First-principles data

melt-quenched amorphous InGaZnO4 (quench rate 270 K/ps), O atom (bonded to 2 Ga and 2 Zn; 3.22 Å from the defect) at an O vacancy holding two H (charge +2; as one H on metal and a hydroxyl; the missing O was bonded to 3 Zn; nearest metals Zn at 1.8 Å, Zn at 2.2 Å, Zn at 2.5 Å, Zn at 3.2 Å and In at 3.7 Å) by DFT-r2SCAN (remark: not checked against measurements; a learned potential made the glass; without the cell's charged background, about 0.2 eV higher per unit of positive charge; with the core hole its sign may differ) => initial-state O 1s binding-energy shift (relative to its element's mean in the defect-free film) -0.12 eV, initial-state O 1s binding-energy shift (relative to the same atom without the defect) -0.08 eV